Simulation summary

- tetragonal Mg₃BN₃ (magnesium boronitride) in P4/mmm, #123, (001) plane strained biaxially by +2%: DFT-PBEsol energy relative to the unstrained structure 6.865 meV/atom, average in-plane stress (tensile positive) 5.055 GPa
- theta-Al₂Cu in I4/mcm, #140, -2.25% strain applied along the [100] axis: EAM (force field) energy relative to the unstrained structure 3.638 meV/atom, uniaxial stress σ (positive in tension) -3.411 GPa
- MgCdGe in F-43m, +1.5% uniaxial strain along [111]: DFT (r2SCAN) energy relative to the unstrained structure 1.423 meV/atom, uniaxial stress σ (positive in tension) 1.385 GPa
- monoclinic Sr₂YBiO₂Te₃ in Cm, #8, (001) plane strained biaxially by +1.2%: PET-MAD-S 1.6 (machine-learned potential) energy relative to the unstrained structure 1.597 meV/atom, average in-plane stress (tensile positive) 0.759 GPa
- orthorhombic Sc₃InGaN₅ in Imm2, #44, ε_biax = -4.5% in the (001) plane, all other strains zero: MACE-MPA-0 (machine-learned potential) energy relative to the unstrained structure 77.34 meV/atom, average in-plane stress (tensile positive) -26.91 GPa
- monoclinic CsGaSe₃ in Cc, #9, sheared by +3% between the [100] and [010] axes: PET-OMat-S (machine-learned potential) energy relative to the unstrained structure 0.323 meV/atom, shear stress component 0.117 GPa
- rhombohedral PbSn₄S₅ in R-3m, #166, +1.2% strain applied along the [0001] axis: PET-OMat-S (machine-learned potential) energy relative to the unstrained structure 0.445 meV/atom, uniaxial stress σ (positive in tension) 0.475 GPa
- trigonal SrGaSiH in P3m1, #156, (10-10) plane strained biaxially by +1.2%: PBEsol+D3 energy relative to the unstrained structure 1.804 meV/atom, average in-plane stress (tensile positive) 1.314 GPa
- trigonal GeSi₅ in P-3m1, #164, +1% strain applied along the [0001] axis: CHGNet 0.3.0 (machine-learned potential) energy relative to the unstrained structure 0.596 meV/atom, uniaxial stress σ (positive in tension) 0.857 GPa
- Ag3SO4F in P-43m, -1.2% biaxial strain in the (001) plane: SevenNet-0 (machine-learned potential) energy relative to the unstrained structure 0.056 meV/atom, average in-plane stress (tensile positive) -0.079 GPa
- Ni3Sn-type Ti₃In, +0.5% strain applied along the [1-100] axis: SevenNet-l3i5 (machine-learned potential) energy relative to the unstrained structure 0.063 meV/atom, uniaxial stress σ (positive in tension) 0.232 GPa
- Ag in Fm-3m, -0.75% biaxial strain in the (111) plane: hybrid DFT (HSE06) (remark: doubtful: the k-mesh, or the interpolation on it, may be too coarse) energy relative to the unstrained structure 0.056 meV/atom, average in-plane stress (tensile positive) -0.453 GPa
- LiAgAlInS4 in I-4, +2.25% shear strain between [001] and [100]: DFT (r2SCAN) energy relative to the unstrained structure 0.984 meV/atom, shear stress component 0.637 GPa
- KAuPSe3 in C2/m, +2.4% uniaxial strain along [100]: DFT (r2SCAN) energy relative to the unstrained structure 0.944 meV/atom, uniaxial stress σ (positive in tension) 0.487 GPa
- monoclinic Rh₃ReAs₄ in Pm, #6, (001) plane strained biaxially by -1%: PET-OMAD-S (machine-learned potential) energy relative to the unstrained structure 2.491 meV/atom, average in-plane stress (tensile positive) -2.606 GPa
- β-mercury(II) sulfide in F-43m, #216, -3.6% strain along the [111] axis, no transverse cell relaxation: r²SCAN-L energy relative to the unstrained structure 9.116 meV/atom, uniaxial stress σ (positive in tension) -2.853 GPa